Simulation summary

Compound; Space group; Case; Functional; Separation of the gallium–nitrogen neighbours most extended by the load at 0% applied tensile strain [Å]; Separation of the gallium–nitrogen neighbours most extended by the load at 1% applied tensile strain [Å]; Separation of the gallium–nitrogen neighbours most extended by the load at 2.5% applied tensile strain [Å]; Separation of the gallium–nitrogen neighbours most extended by the load at 5% applied tensile strain [Å]; Separation of the gallium–nitrogen neighbours most extended by the load at 7.5% applied tensile strain [Å]; Separation of the gallium–nitrogen neighbours most extended by the load at 10% applied tensile strain [Å]
hexagonal GaN; P6₃mc; wurtzite phase, tensile loading in the [2-1-10] direction under 4 GPa constant confining pressure, remaining stresses relaxed, stress and strain measured from the hydrostatically compressed state; r²SCAN; 1.936; 1.941; 1.949; 1.964; 1.981; 2.000